Compound, Space group, Case, Functional, ∫(ρ↑ − ρ↓) dV over the atom's Voronoi cell [electrons]
zinc-blende gallium phosphide, "F-43m, cubic", "V_Ga-Si_Ga, charge -1, spin 1/2, about C1 symmetry, nucleus: P with 4 Ga at 2.36 to 2.38 Å, 3.84 Å from the atom with the most spin, the lower in isotropic coupling's size of 2 such", PBEsol on HSE06 geometries, 0.042